Simulation summary

compound; symmetry; system; method; energy relative to the unstrained structure [meV atom⁻¹]; average in-plane normal stress (+ tensile, − compressive) [GPa]
Zr₂HfSiC₄; #156; +0.75% isotropic strain within the (112̄0) plane; PBEsol; 1.357; 2.008